DFT results

4H-SiC [P63mc], B on C's site next to B on Si's site, 4H polytype, charge 0, Cs symmetry, local vibrational mode: the 2nd highest of 2, mostly of atoms other than the defect's B and B, in a phonon gap by DFT (r2SCAN) (remark: its lab check passed, but had no case like this) -> wave number within the harmonic approximation 669 cm⁻¹, harmonic wavenumber ω for the doubly ¹⁰B-substituted defect (¹¹B₂ → ¹⁰B₂) 671 cm⁻¹
an O vacancy with added N near the interface of amorphous HfO2 on amorphous In3GaZn2O8, 0.1 Å into the amorphous HfO2 from interface 1 by TASK (remark: one site in one model; shallow levels aren't counted; includes a wider rearrangement of the stack; a more oxidized form may be more stable) -> stable charge state at the VBM of amorphous In3GaZn2O8 5 e
diamond cubic Si [Fd-3m, No. 227], sulfur on a lattice site neighboring sulfur on a lattice site, charge +1, spin 1/2, about D3d symmetry, nucleus: Si with 4 Si at 2.35 to 2.36 Å, 4.51 Å from the atom with the most spin, mean of 6 alike by hybrid DFT (HSE06) (remark: probably depends on the cell's size; sensitive to the k-mesh; the isotropic part lacks core polarization) -> ²⁹Si A-tensor principal component of least magnitude -7.76 MHz, middle principal silicon-29 HFC value by magnitude -7.86 MHz, ²⁹Si A-tensor eigenvalue of greatest magnitude -7.98 MHz
hydroxylated monoclinic HfO2(-111) surface (2.3 terminal OH/nm², 2.3 bridging OH/nm²), surface Hf atom (bonded to 6 O, and to N of the adsorbate; 1.8 Å below the adsorbate-free surface's top heavy atom) beside intact adsorbed SiH3(NMe2), coverage 0.76 × 10¹⁴ cm⁻² by r²SCAN on r²SCAN+rVV10 geometries -> Bader charge on Hf in the ground state 2.65 e, Bader atomic charge q(Hf) in the core-hole final state, hole charge counted 2.77 e